Simulation summary

compound	space group	system	functional	remark	surface energy σ [J m-2]	measured
CuAl4	Immm	(001) surface, 21.1 Å film	DFT-r2SCAN	doubtful: it includes the strain energy of another functional's geometry	0.9	-
orthorhombic BaI2(001)	-	10.6-Å-thick slab	DFT-r2SCAN	doubtful: it includes the strain energy of another functional's geometry	0.1	-
rhombohedral Ga2NAs(11-20)	R3m	5.4-Å-thick slab	DFT-PBEsol	-	0.5	-
C54 TiSi2	Fddd	(001) surface, 6.4 Å film	PET-MAD-S 1.6 (machine-learned potential)	-	2.0	-
orthorhombic intermetallic MgYRu(010)	Cmcm	9.1-Å-thick slab	DFT-PBEsol	-	1.5	-
WMo3	Cmmm	(010) surface, 11.1 Å film	DFT-r2SCAN	doubtful: it includes the strain energy of another functional's geometry	3.1	-
eta-TiNi3(0001)	P6_3/mmc	18.7-Å-thick slab	MACE-MPA-0 (machine-learned potential)	-	1.9	-
marcasite-type RuAs2	Pnnm	(010) surface, 6.2 Å film	PET-OMat-S (machine-learned potential)	-	1.2	-
Mg2SnS3	Immm	(010) surface, 11.0 Å film	DFT-r2SCAN	-	0.2	-
BeNi	Pm-3m	(110) surface, 11.0 Å film	SevenNet-l3i5 (machine-learned potential)	-	2.2	-
rhombohedral intermetallic NiPd(11-20)	R-3m	6.6-Å-thick slab	PET-OMat-S (machine-learned potential)	-	1.7	-
trigonal Sn2PbSeTe2(11-20)	P3m1	8.8-Å-thick slab	DFT-PBE	doubtful: it includes the strain energy of another functional's geometry	0.3	-
Al(001)	-	10.0-Å-thick slab	DFT-PBEsol	doubtful: it includes the strain energy of another functional's geometry	1.0	Al (fcc, Fm-3m): mean surface energy = 1.14 J/m²
Cd2Zn3S3Se2	R3m	(11-20) surface, 6.0 Å film	MACE-MPA-0+D3(BJ) (machine-learned potential)	-	0.6	-
HfZrCN	P4/mmm	(110) surface, 4.6 Å film	DFT-PBE	-	1.6	-
orthorhombic potassium sodium telluride (KNaTe)	Pnma	(001) slab, 9.4-Å-thick slab	PET-OMat-S (machine-learned potential)	-	0.3	-
TiSnTe4	Imma	(110) surface, 8.5 Å film	PET-OMAD-S (machine-learned potential)	-	0.3	-
WMo3N2	Imm2	(100) surface, 4.2 Å film	RPBE	doubtful: it includes the strain energy of another functional's geometry	1.8	-
cubic vanadium nickel silicide (VNiSi)	F-43m	(110) slab, 9.6-Å-thick slab	MACE-MPA-0 (machine-learned potential)	-	1.9	-
trigonal intermetallic PtCuSn2(10-10)	P-3m1	3.5-Å-thick slab	DFT (LDA)	-	1.0	-
monoclinic ordered Cd0.75Hg0.25S0.5Se0.5(010)	Cm	8.6-Å-thick slab	DFT-PBE	-	0.2	-
rhombohedral intermetallic PdAu(10-10)	R-3m	6.5-Å-thick slab	EAM (force field)	-	1.4	-
B1 ZrC(001)	-	7.0-Å-thick slab	DFT-PBE	doubtful: it includes the strain energy of another functional's geometry	1.6	ZrC (Fm-3m): mean surface energy = 0.9 J/m²
trigonal hafnium zirconium nitride (HfZr2N3)	P-3m1	(10-10) slab, 8.3-Å-thick slab	DFT-PBEsol	-	2.8	-
orthorhombic intermetallic Co4Cu(001)	Immm	18.2-Å-thick slab	MEAM (force field)	-	2.0	-
cubic cesium molybdenum thallium fluoride (Cs2MoTlF6)	Fm-3m	(110) slab, 6.8-Å-thick slab	DFT (LDA)	doubtful: it includes the strain energy of another functional's geometry	0.3	-
CoAl	R-3m	(11-20) surface, 5.4 Å film	PET-OMat-S (machine-learned potential)	-	1.9	-
CoAl2	I4/mmm	(001) surface, 16.6 Å film	DFT-PBEsol	-	1.8	-
orthorhombic FeTeS(100)	Pmn2_1	9.0-Å-thick slab	DFT-PBE	doubtful: it includes the strain energy of another functional's geometry	1.0	-
corundum-type In2O3(0001)	R-3c	19.3-Å-thick slab	SevenNet-0+D3(BJ) (machine-learned potential)	-	1.3	-
tetragonal lanthanum copper silicide (LaCu2Si2)	I4/mmm	(100) slab, 4.1-Å-thick slab	PET-MAD-S 1.6 (machine-learned potential)	-	1.5	-
orthorhombic titanium molybdenum silicide (TiMoSi2)	Pmn2_1	(100) slab, 4.0-Å-thick slab	DFT-PBE	-	1.9	-